Simulation summary

## [La(C6H4O2)(OH)(H2O)4] dissolved in water, distorted pentagonal bipyramidal, singlet, ligand bound by 2 phenolic O; ligand, in any protonation state: catecholate
ωB97M-V/SMD//B3LYP-D4 with no outer waters results
La IAO atomic charge: 1.65 e
ligand IAO charge, catecholate: -1.41 e
q_IAO(OH ligand): -0.59 e
average H2O ligand charge (IAO): 0.09 e
most positive H atomic charge (IAO): 0.425 e

## [La(C3H2O4)(OH)(H2O)6] dissolved in water, distorted dodecahedral, singlet, ligand bound by 1 carboxyl O; ligand, in any protonation state: malonate
ωB97M-V/SMD//B3LYP-D4 with no outer waters results
La IAO atomic charge: 1.69 e
total IAO charge on the malonate ligand: -1.53 e
average H2O ligand charge (IAO): 0.08 e
q_IAO(OH ligand): -0.61 e
most positive H atomic charge (IAO): 0.426 e